First-principles data

With r²SCAN, we obtain for an In atom (bonded to 5 O; 3.58 Å from the defect) at an O vacancy holding one H (charge +1; as H on metal; the missing O was bonded to 1 In, 2 Ga and 1 Zn; nearest metals Ga at 1.8 Å, Zn at 2.0 Å, Ga at 2.3 Å, In at 2.6 Å and In at 3.3 Å) in amorphous In-Ga-Zn oxide (In:Ga:Zn = 2:1:3) (remark: not checked against measurements; a learned potential made the glass; without the cell's charged background, about 0.2 eV higher per unit of positive charge; with the core hole its sign may differ) an initial-state indium 1s core-electron binding energy minus its mean value in the film without defects of 0.17 eV and an initial-state ΔBE(In 1s) vs. the same atom without the defect of 0.00 eV.

Calculations on germanium diffusion by exchange with a vacancy in CuAl2 in I4/mcm, no. 140 (Al-site substitutional–vacancy pair, vacancy also on the Al site) with r²SCAN yield a m_Ge, lowest-energy state of 0.0 Bohr magnetons, a ground-state relaxation volume of -2.1 Å^3, a nearest germanium-copper separation in the lowest-energy state of 2.54 Å and a nearest germanium-aluminum separation in the lowest-energy state of 2.59 Å.

Calculations on an O atom (neighbours Zn at 2.01 Å (which has 4 O), In at 2.12 Å (5 O), In at 2.21 Å (6 O), In at 2.33 Å (6 O)) in amorphous In-Ga-Zn-O (In:Ga:Zn = 4:2:3) (no defects, quench #1, broadening = 1 eV, energy calibrated to expt. ZnO peak) with r2SCAN with half a core hole (remark: not checked against measurements; a learned potential made the glass) yield an O K-edge XANES peak height (absolute cross section, peak 1 of 2) of 1.16 Mb and an absolute height of the 2nd of 2 peaks in the oxygen K-edge absorption spectrum of 1.08 Mb.

Calculations on the aqueous oxidation of the Si-H bond of Si(SiH3)2F-H (a cluster model of silicon) by H2O2 with HF (3 further explicit waters, etchant at 1 mol/L, its parts already together, an alternative to the lowest path found, multistep oxidation) with ωB97M-V/C-PCM//B3LYP-D4 (remark: this method missed its lab check) yield a maximum Gibbs energy rise from the reactants or any minimum to a later transition state at 25 °C of 110.6 kJ/mol.

Calculations on SrPt2As2 in P2_1/c, no. 14 (r2SCAN-optimized geometry with lattice parameters b < c < a) with HSE06 yield a resistivity-mean free path product ρλ in the constant-λ approximation (from the orientationally averaged conductivity) of 21.8 ×10⁻¹⁶ Ω m².

Calculations on a silicon antisite on the nitrogen site (SiN) in beta-Si3N4 (at the N site with 3 Si neighbors (average distance 1.73 Å), spin moment 0 μB in the +1 charge state and 1 μB in the 0 charge state) with HSE06 (remark: one charge is never the lowest (negative U); such barriers missed their lab check, and real ones can be far lower) yield a classical barrier for electron capture at charge state +1 (configuration-coordinate diagram) of 0.40 eV and an activation barrier for capture of an electron at charge +1, Marcus model of 0.11 eV.

Calculations on a copper substitutional on silicon (CuSi) in 4H-SiC (4H polytype, charge -1, spin 1, on the hexagonal site of Si, about C3v symmetry, nucleus: C with 3 Si at 1.84 to 1.85 Å and 1 Cu at 2.02 Å, 2.02 Å from the atom with the most spin, mean of 3 alike) with HSE06 (remark: not fully relaxed) yield a carbon-13 contact hyperfine coupling of 32.5 MHz, an anisotropic ¹³C HFC A_aniso (A∥ = A_iso + 2A_aniso) of 14.6 MHz, a local spin population from Voronoi analysis of 0.321 electrons, a PAW-sphere s spin population of the atom of 0.015 electrons and an integrated p spin density inside the atomic PAW sphere of 0.172 electrons.

With r²SCAN, we obtain for an O atom (bonded to 1 In, 1 Ga and 1 Zn; 3.59 Å from the defect) at interstitial H (charge +1; as a hydroxyl; nearest metals Ga at 2.4 Å, Ga at 2.6 Å, In at 2.8 Å, Zn at 3.1 Å and In at 3.3 Å) in amorphous In-Ga-Zn-O (In:Ga:Zn = 1:1:2) (remark: not checked against measurements; a learned potential made the glass; without the cell's charged background, about 0.2 eV higher per unit of positive charge; with the core hole its sign may differ) an initial-state oxygen 1s core-electron binding energy minus its mean value in the film without defects of -0.12 eV and an initial-state ΔBE(O 1s) vs. the same atom without the defect of 0.21 eV.

With r²SCAN, we obtain for N on O's site in amorphous InGaZnO4 (cooled at 3 K/ps) (charge -1, as a nitride ion, with N bonded to Ga at 1.94 Å, Ga at 1.96 Å, Zn at 2.02 Å, In at 2.15 Å) (remark: a learned potential made the glass) a highest harmonic vibrational frequency of the defect atoms (host fixed) of 638 cm⁻¹ and a Bader charge on that N atom of -1.59 e.

Calculations on the gas-phase dissociation SnH3(NEt2)⁻ → SnH3⁻ + NEt2 with ωB97M-V//ωB97X-D3(BJ) (remark: not checked against measurements; the ion is at best metastable) yield a ΔE_diss(0 K) of 0.42 eV.

With optB88-vdW//rev-vdW-DF2, we obtain for the reaction Rh(acac)(cod)* → Rh(CH3C(O)CHC(CH2)O)(cod)* + H* on Rh(111) (acac: acetylacetonate, cod: 1,5-cyclooctadiene) (remark: the same calculation in rev-vdW-DF2 missed its lab check) an E_TS − E_IS, with the adsorbed reactant as initial state of 0.55 eV and a saddle-point energy with respect to the gaseous reactant of -2.20 eV.

Calculations on La/Li-substituted SrTiO3 in the perovskite structure (1 Sr-site La and 1 Sr-site Li per 4 f.u.) (lowest-energy configuration found, zero stress, space group Cm, pseudocubic axes with a ≤ b ≤ c) with PBEsol (remark: not checked against measurements; the cell is polar, so this may be a frozen ferroelectric's response; omits the quantum motion that keeps real SrTiO3 non-polar; includes local shifts around the defects) yield an ionic polarization calculated from formal charges of 33.4 μC/cm².

With ωB97M-V/SMD//B3LYP-D4, we obtain for the second transition state in the aqueous cleavage of the Al-O bond of [Al(OH)3-OSi(OH)3]⁻ (a cluster model of a silicate of Al) by H3PO4 (3 further explicit waters, etchant at 1 mol/L, a path on which the metal first binds the new group; at this point: 2 H transfers) a Wiberg bond index of the Al–O bond to the leaving group of 0.40, an IAO charge on the central Al atom of 1.46 e and an IAO atomic charge on the departing O atom of -0.99 e.

Calculations on hydrolysis of the Si–Si bond in the SiGe cluster model SiH(GeH3)2-SiH3 in aqueous solution (model with 3 extra explicit waters, reacting directly in pure water without forming an adduct) with ωB97M-V/SMD//B3LYP-D4 (remark: this method missed its lab check; the change with temperature is unreliable) yield a maximum Gibbs energy rise from the reactants or any minimum to a later transition state at 80 °C of 156.7 kJ/mol, a log10 of the pseudo-first-order Eyring rate constant per bond in s⁻¹ at 80 °C in pure water of -10.3, a maximum Gibbs energy rise from the reactants or any minimum to a later transition state at 160 °C of 169.1 kJ/mol and a log10 of the pseudo-first-order Eyring rate constant per bond in s⁻¹ at 160 °C in pure water of -7.4.

With PBEsol, we obtain for rutile TiO2 ((100) film at -0.5% biaxial strain, space group Pnnm, the ideal rutile cell's axes, single domain at 0 K and fixed strain) (remark: the same calculation in r2SCAN+rVV10 missed its lab check; its symmetry isn't settled; undoped rutile TiO2 comes out much too soft) an effective dielectric constant perpendicular to the film plane over a ±1 MV/cm field range of 254, an induced OOP polarization at a bias field of 1 MV/cm of 22.42 μC/cm² and a stored energy density at an out-of-plane field of 1 MV/cm of 9.13 J/cm³.

Calculations on the reaction C5H7O2* + H2O → Hacac + OH* at a full inhibitor layer of acetylacetone (enol) (bound by Hacac → C5H7O2* + ½ H2; 2.7 per nm²) on clean copper (111) surface (1.48 nm² periodic slab model) with rev-vdW-DF2//r2SCAN+rVV10 (remark: r2SCAN+rVV10 missed its lab check on layers' densities and losses) yield a reaction energy including product desorption, relative to the separated reactants of 0.44 eV.

With DD-RSH-CAM, we obtain for a silicon substitutional on gallium (SiGa) in GaP (remark: not converged with the cell's size; this method missed its lab check on levels) a zero-phonon line (ZPL) for hole capture at q = 0 of 2.10 eV, a relaxation energy E_rel (hole capture, initial charge 0) of 0.16 eV, a mean energy of the phonons coupled to hole capture by a centre of charge 0 of 39 meV, a lower-bound estimate of the Huang–Rhys parameter S for hole trapping in charge state 0 of 4.2, a classical activation energy for non-radiative capture of a hole by the defect with charge 0 of 5.72 eV and an emission peak energy for radiative hole capture in charge state 0 of 1.94 eV.

Calculations on interstitial chlorine in amorphous indium zinc oxide (In:Zn = 1:3) (at a site where it rests at charge -1 as a chloride ion, with Cl bonded to Zn at 2.40 Å, Zn at 2.40 Å, Zn at 2.41 Å, Zn at 2.61 Å, Fermi level at the conduction band minimum, against ½Cl2) with DD-PBE0 (remark: a learned potential made the glass; not checked against measurements; one site in one model) yield an energy required to form the defect in charge state -1 of -0.51 eV.

With r2SCAN+rVV10, we obtain for a freestanding ZrO2 membrane with (101) faces and 5 cation layers, derived from the tetragonal P42/nmc polymorph (indexed with a = 3.6 Å, b = 3.6 Å, c = 5.2 Å, 4 × (O → 2 F) per 45 Å² surface cell on each side) (remark: not checked against measurements; it may have no barrier to the lower form; only metastable) an average surface M–O_3c bond length of 2.12 Å, an avg. Bader charge of surface O (CN = 3) of -1.29 e, an average surface M–O_4c bond length of 2.25 Å and an avg. Bader charge of surface O (CN = 4) of -1.34 e.

With ωB97M-V//ωB97X-D3(BJ), we obtain for gaseous C5F10O (name: perfluoro(3-methyl-2-butanone)) a change in cation energy upon geometry optimization from the neutral structure of -0.50 eV and an energy change of the anion on relaxation from the neutral geometry of -0.68 eV.

Calculations on the gas-phase dissociative electron attachment e⁻ + Sn(OH)(dmamp) → Sn(OH) + dmamp⁻ (dmamp: 1-dimethylamino-2-methyl-2-propoxo) with r2SCAN-D4//ωB97X-D3(BJ) (remark: not checked against measurements) yield a 0 K thermochemical threshold energy of 2.20 eV.

With rev-vdW-DF2, we obtain for *CH3NCCH + *O → *CH2NCCH + *OH on Ru(10-11) (remark: not checked against measurements) a ΔE of reaction with adsorbates at infinite separation of 0.59 eV.

With r2SCAN+rVV10, we obtain for 4-atom Au nucleus on a Pt(111) substrate (most stable three-dimensional or standing geometry) (remark: the program warned about an electronic state) a r_min(Au-Au) within the cluster of 2.67 Å, a nearest-neighbor distance to a surface Pt atom of 2.63 Å, a net Bader charge of the cluster of 0.05 e, a net Hirshfeld spin moment of the cluster of 0.0 Bohr magnetons and a cluster adhesion energy referenced to the unrelaxed gas-phase cluster in its supported shape (positive means bound) of 8.29 eV.

With r²SCAN, we obtain for B on Ga's site next to a vacancy of Ga in wurtzite GaN in P63mc (net spin 1 μB at charge +2 and 0 μB at charge +1, in a metastable form at charge +1) (remark: the same atoms are lower as another defect; the spin is unsure; may be a broken-symmetry spin state; one charge would lose its carrier to a band; from an extrapolated curve; such barriers missed their lab check, and real ones can be far lower) an activation barrier for capture of an electron at charge +2, Marcus model of 1.94 eV and an activation barrier for capture of a hole at charge +1, Marcus model of 0.12 eV.

Calculations on Al-doped ferroelectric HfO2 (Pca21, 6.25% cation substitution, 1.56% of O sites vacant for charge compensation) with dopants filling adjacent (001) cation planes one after another (variable-cell relaxation to zero stress, Hf30Al2O63 supercell) with HSE06 yield a direction-averaged clamped-strain static permittivity of 21.3, a long-axis (a) static dielectric constant, strain-clamped of 18.5, a static dielectric constant along b at fixed strain of 22.4 and a static dielectric constant parallel to the polarization axis c at constant strain of 22.9.

Calculations on AlH(N(CH3)3) adsorbed on Al/Ir-terminated IrAl(110) with rev-vdW-DF2 (remark: a bond is so stretched that an adsorbate may be little more than its pieces) yield a net adsorbate charge (Bader partitioning of the electron density) of 1.51 e, a work function change upon adsorption at one adsorbate per 1.02 nm² of -2.49 eV and a highest harmonic vibrational frequency of the adsorbate of 3040 cm⁻¹.

Calculations on Ge(100)-p(2×2) + 7.8 F/nm², adsorbed on the bare buckled-dimer surface (in-plane supercell area: 1.28 nm2) with r2SCAN+rVV10 (remark: a rebuilt layer, which a real surface needn't reach) yield a number of cleaved back bonds in the supercell of 2.

Calculations on the band of the O-H stretch of OH bonded to Hf and Si (one mode per cell) at the reacting site before the step Hf-O-H* + ZrCl4 → Hf-O-ZrCl3* + HCl (earlier: HfCl4 binds at O-H and loses Cl as HCl, then H2O replaces the grafted group's Cl with OH, releasing HCl (three times)) on OH-terminated α-cristobalite SiO2(101) with 4.9 single Si-OH groups per nm² (slab model with a cell area of 1.6 nm²) with PBEsol yield an average length of the stretching bonds of 0.982 Å.

With r2SCAN+rVV10, we obtain for the short-circuited Pt/o-ZrO2/Pt heterostructure (polar Pca2_1 phase, all layers (111)-oriented) (single-domain film of 6 cation layers, sharp interfaces, fcc Pt electrodes strained to the film lattice, P relative to cubic fluorite) (remark: not checked against measurements) a minimum in-plane principal strain applied to the electrode to match the film (positive for tension) of -2.6 % and an electrode ε_1 (higher principal value, matched to film, tensile +) of 0.0 %.

With r2SCAN+rVV10, we obtain for the reaction Si-N + HF → Si-F + H-N of one molecule with one Si-N bond in amorphous SiOCN with 11 at.% H (Si40O40N18C10H14 model) (cleavage of one typical 1.72 Å bond between the attacked Si (bonded to 2 O, 2 N) and N (bonded to 3 Si, at 118° and 118° to the cleaved bond)) (remark: the glass is a bond-switching model) a ΔZPE of the pre-reaction complex (vs. free molecule + bare glass) of 0.07 eV.

With r2SCAN+rVV10//rev-vdW-DF2, we obtain for NH2 adsorbed on Ir(111) precovered with 3.9 NH per nm² (1.03 nm² cell) (remark: the same calculation in rev-vdW-DF2 missed its lab check on clean surfaces; the layer has a lower arrangement that the search missed; the search may have missed a lower arrangement of the layer) a formation energy with NH3(g) and H2(g) as reference states of -0.19 eV and a change in adsorption energy relative to the clean surface (positive = weaker binding) of 0.42 eV.

With LAK on r2SCAN geometries, we obtain for an O atom (bonded to 1 In and 2 Ga; 2.46 Å from the defect) at an O vacancy (charge 0; the missing O was bonded to 1 In and 3 Ga; nearest metals Ga at 1.4 Å, Ga at 1.5 Å, Ga at 2.4 Å, In at 2.4 Å and Ga at 3.2 Å) in amorphous In-Ga-Zn-O (In:Ga:Zn = 1:3:2) (remark: such values missed their lab check; a learned potential made the glass) a ¹⁷O NMR quadrupolar coupling parameter C_Q of 4.24 MHz.